## InGaZnO4 (amorphous, quench rate = 270 K/ps), O atom (bonded to 2 In, 1 Ga and 1 Zn at 1.84 to 2.30 Å), sample 2, generated by quenching, no defect introduced
r2SCAN meta-GGA results
remark: such values missed their lab check; a learned potential made the glass
C_Q (e²qQ/h) of ¹⁷O: -3.05 MHz
EFG asymmetry parameter η: 0.64